DFT results

[r2SCAN] La2Cu2Al in C2/c: mean atoms-in-molecules (AIM) charge on La = 1.20 e, mean atoms-in-molecules (AIM) charge on Cu = -1.04 e, mean atoms-in-molecules (AIM) charge on Al = -0.31 e
[r2SCAN] La12Co6Zn in Im-3: mean atoms-in-molecules (AIM) charge on La = 0.82 e, mean atoms-in-molecules (AIM) charge on Co = -1.31 e, mean atoms-in-molecules (AIM) charge on Zn = -1.45 e
[r2SCAN+rVV10] C30H37NO6 in P1: mean atoms-in-molecules (AIM) charge on C = 0.22 e, mean atoms-in-molecules (AIM) charge on H = 0.04 e, mean atoms-in-molecules (AIM) charge on O = -1.18 e, mean atoms-in-molecules (AIM) charge on N = -1.00 e
[r2SCAN] orthorhombic NaTaO3 in Pnma: mean atoms-in-molecules (AIM) charge on Na = 0.89 e, mean atoms-in-molecules (AIM) charge on Ta = 3.05 e, mean atoms-in-molecules (AIM) charge on O = -1.32 e
[r2SCAN+rVV10] SeOF2 in Pca21: mean atoms-in-molecules (AIM) charge on Se = 2.31 e, mean atoms-in-molecules (AIM) charge on O = -1.08 e, mean atoms-in-molecules (AIM) charge on F = -0.61 e
[r2SCAN] Sr2Ca2Cu3GaO9 in Ima2: mean atoms-in-molecules (AIM) charge on Sr = 1.61 e, mean atoms-in-molecules (AIM) charge on Ca = 1.58 e, mean atoms-in-molecules (AIM) charge on Cu = 1.12 e, mean atoms-in-molecules (AIM) charge on Ga = 1.84 e, mean atoms-in-molecules (AIM) charge on O = -1.28 e
[r2SCAN+rVV10] MnPdTe3 in Pm: mean atoms-in-molecules (AIM) charge on Mn = 0.86 e, mean atoms-in-molecules (AIM) charge on Pd = -0.22 e, mean atoms-in-molecules (AIM) charge on Te = -0.21 e
[r2SCAN+rVV10] Tl6TeI2Cl2 in C2/m: mean atoms-in-molecules (AIM) charge on Tl = 0.56 e, mean atoms-in-molecules (AIM) charge on Te = -0.78 e, mean atoms-in-molecules (AIM) charge on I = -0.57 e, mean atoms-in-molecules (AIM) charge on Cl = -0.70 e